We ran r²SCAN on BaPd2Cu3 in P6/mmm and found that its DOS at the Fermi level is 0.29 per eV per atom. When the Ti-V-Pt compound TiVPt6 in P4/mmm, #123 is calculated with r²SCAN, the magnetization is 0.16 T and the degree of spin polarisation at the Fermi energy is 46 %. When the potassium sodium plutonium bromide KNa2PuBr6 in R3, #146 is calculated with r²SCAN+rVV10, the Pu spin moment magnitude (with SOC) is 4.64 Bohr magnetons and the total m_s (with SOC) is 4.86 μB per formula unit. We ran r²SCAN on the Zr-Co-Ag compound Zr4CoAg in P4/mcc, #124 and found that its enthalpy of formation is -0.09 eV/atom. When the rubidium sodium bismuth fluoride RbNa2BiF6 in R3, #146 is calculated with r²SCAN, the principal EFG component V_zz at the Rb site is 3.10 ×10²¹ V/m², the Rb quadrupolar asymmetry parameter η_Q is 0.00, the Rb NQCC (absolute value) is 10.0 MHz, the highest nuclear quadrupole resonance frequency of rubidium is 5.00 MHz, the principal EFG component V_zz at the Bi site is -18.4 ×10²¹ V/m² and the Bi quadrupolar asymmetry parameter η_Q is 0.00. We ran r²SCAN+U on SrLaCuAlO5 in Pbcm, #57 and found that its theoretical E_g^dir is 1.41 eV. When the V-Pd-In compound VPd6In in P4/mmm, #123 is calculated with r²SCAN, the principal EFG component V_zz at the V site is -1.87 ×10²¹ V/m², the V quadrupolar asymmetry parameter η_Q is 0.00, the V NQCC (absolute value) is 2.35 MHz, the highest nuclear quadrupole resonance frequency of vanadium is 0.504 MHz, the principal EFG component V_zz at the In site is 1.98 ×10²¹ V/m² and the In quadrupolar asymmetry parameter η_Q is 0.00. When the Ni-Cu-Au compound NiCu6Au12 in R-3, #148 is calculated with r²SCAN, the V/N is 15.4 Å³ per atom. When the zirconium iron carbide Zr3FeC in Cmcm, #63 is calculated with r²SCAN, the shortest Zr–C bond length is 2.31 Å and the shortest Zr–Fe bond length is 2.70 Å. We ran r²SCAN+U on Na3LiNiTeO6 in C2, #5 and found that its magnetic moment is 0.00 μ_B/atom. When La2Pd4GaAl3 in P-4m2 is calculated with r²SCAN, the C11 is 153 GPa, the C12 is 62.9 GPa, the C13 is 92.8 GPa, the C33 is 134 GPa, the C44 is 24.0 GPa and the C66 is 0.2 GPa. When Ca8N in Fm-3m is calculated with r²SCAN, the plasma frequency is 2.64 eV, the v_F,rms is 3.61 ×10⁵ m/s, the interconnect figure of merit ρλ is 28.8 ×10⁻¹⁶ Ω m² and the spin polarization of the current is -48 %.